Calculated properties

r2SCAN on HSE06 geometries run on wurtzite GaN, boron substitutional on gallium next to a boron substitutional on gallium, charge +1, spin 1/2, about C1 symmetry, nucleus: Ga with 4 N at 1.93 to 2.00 Å, 2.0 Å from the atom with the most spin finished: nuclear quadrupole coupling constant (NQCC) of gallium-69 = 18.0 MHz, spin density integrated over the atom's Voronoi cell = -0.007 electrons